HSE run on ZrSe1.875S1.125 (P21/m, monoclinic), statistically disordered mixed crystal finished: calculated energy gap = 1.4 eV
r²SCAN run on Nb3Te0.25Sn0.75 (Pm-3n, cubic), statistically disordered mixed crystal finished: cell volume per atom = 19 Å3/atom
r²SCAN+rVV10 run on CdS (R3m), (10-14) surface, ending in S over Cd and, on the other side, ending in Cd over S finished: surface energy γ̄ (mean of top and bottom surfaces) = 0.67 J/m^2, energy of occupied surface states above the valence band maximum = 0.43 eV, mean surface stress (f_xx + f_yy)/2 (tension positive) = 0.1 N/m
HSE run on CdGaAsS (R3m, rhombohedral), F(S) center finished: trap level E_t − E_v (+/0) = 1.39 eV, trap depth E_c − E_t (+/0) = 0.00 eV
r²SCAN+rVV10 with HSE06 band edges run on ordered Mg0.5Zn0.5Se (Pmn21, orthorhombic), Al(Mg) center, defect formation energy minimized over growth conditions finished: formation energy (E_F = E_g/2) = -0.35 eV
HSE run on Y2Cu(SO4)2(TeO3)2 (P-1, triclinic), (010)-oriented surface, O termination above O and Te, from the bulk band edges finished: ionization potential (IP) = 8.3 eV
r²SCAN run on Sc2.25Zr0.75Fe2Si3 (Cmcm, orthorhombic), statistically disordered mixed crystal finished: average sphere-integrated spin moment magnitude per Zr atom = 0.06 μ_B, average sphere-integrated spin moment magnitude per Fe atom = 1.78 μ_B
r²SCAN run on U2RhIn8 (P4/mmm, tetragonal), (001)-oriented surface, 2 In termination above UIn finished: work function Φ = 4.2 eV
r²SCAN run on MnFe3 (P63/mmc, hexagonal), (0001)-oriented surface, MnFe3 termination above MnFe3 finished: surface formation energy = 2.0 J/m^2
r²SCAN+rVV10 with HSE06 band edges run on ordered Mg0.2Cd0.8S (R3m, rhombohedral), Tm(Cd) center, Wyckoff 3a (0, 0, 0.8), at the chemical potential limit that most favors the defect finished: E_form at the VBM (q = +1) = -0.79 eV, E_form at the VBM (q = 0) = 1.56 eV
HSE run on alpha-gallium nitride, F(N)–Sc(Ga) pair finished: net magnetic moment of the defect with charge +2 = 0 μ_B, net magnetic moment of the defect with charge 0 = 0 μ_B
r²SCAN+rVV10 with HSE06 band edges run on AgCu2TaSe4 (P-42m, tetragonal), Se(i) center, defect formation energy minimized over growth conditions finished: formation energy (E_F = E_g/2) = 1.50 eV
HSE run on SrRhTeO6 (P312, trigonal), (10-10)-oriented surface, half a plane of SrO2 termination above Rh, from the bulk band edges finished: ionization potential (IP) = 6.2 eV
r²SCAN+rVV10 with HSE06 band edges run on ZnSnSb2 (I-42d), Nb on Sn's site finished: ZPL (e⁻ capture at q = 0) = 0.37 eV, Franck–Condon relaxation energy on electron trapping by the 0 charge state = 0.07 eV, free-to-bound emission peak (radiative electron capture, initial q = 0) = 0.30 eV, photoluminescence linewidth at 300 K for recombination of a conduction-band electron with the defect in charge state 0 = 0.14 eV
r²SCAN+rVV10 run on SbTe2 (Cmce, orthorhombic) finished: exfoliation energy (E_exf) = 20.3 meV/Å², energy of exfoliation = 105 meV/atom, interlayer binding energy without relaxation of the isolated layer = 30.4 meV/Å², single-layer electronic density of states at the Fermi energy = 0.63 per eV per atom, monolayer work function = 5.19 eV
r²SCAN with HSE06 band edges run on Bi10Mo3O24 (C2, monoclinic), Pb(Bi) center, Wyckoff position 4c at (0.24, 0.48, 0.81), growth conditions giving the defect its lowest formation energy finished: formation energy (E_F = E_g/2) = 0.18 eV
r²SCAN run on lithium hexafluoroantimonate (R-3, rhombohedral), (0001)-oriented surface, half a plane of Li termination above 3 F finished: surface formation energy = 0.3 J/m^2
r²SCAN+rVV10 run on InAlSb2 (I-42d), (001) surface, ending in half a plane of Sb over InAl, from the bulk band edges finished: ionization potential (IP) = 4.9 eV
r²SCAN+rVV10 run on PbxRu1−xTe (x = 0.633) (Fm-3m, cubic), statistically disordered mixed crystal (remark: The cell didn't keep the structure that is given, since its atoms moved up to 1.8 Å from their sites, so its values are those of a distorted form) finished: average length of the lead–tellurium bonds in this structure = 3.35 Å, average length of the ruthenium–tellurium bonds in this structure = 2.84 Å
r²SCAN+rVV10 with HSE06 band edges run on cristobalite-like germanium diselenide (I-42d, tetragonal), vanadium substituting for Ge finished: trap level E_t − E_v (+/0) = 0.40 eV, trap depth E_c − E_t (+/0) = 1.97 eV, trap level E_t − E_v (0/-) = 1.31 eV, trap depth E_c − E_t (0/-) = 1.06 eV, trap level E_t − E_v (-/2-) = 2.33 eV, trap depth E_c − E_t (-/2-) = 0.04 eV
r²SCAN run on Ni3P2 (C2/m), (001) surface, ending in NiP over Ni finished: work function Φ = 5.2 eV
r²SCAN run on spinel nickel cobalt sulfide, pair of Co_Ni and Ni_Co antisite defects, charge: 0 finished: energy required to interchange two atoms on nearby lattice sites = 0.26 eV
r²SCAN run on monoclinic ZrO2 (P21/c), F on O's site next to Nb on Zr's site finished: lowest obtained energy ΔE_min at 4.91 Å defect spacing and charge +2, measured from the closest-pair configuration = -0.18 eV, lowest obtained energy ΔE_min at 5.02 Å defect spacing and charge +2, measured from the closest-pair configuration = -0.18 eV
DD-RSH-CAM run on 3C-SiC (F-43m), Nb on Si's site (remark: further charges may be stable) finished: trap level E_t − E_v (+/0) = 2.33 eV, trap depth E_c − E_t (+/0) = 0.13 eV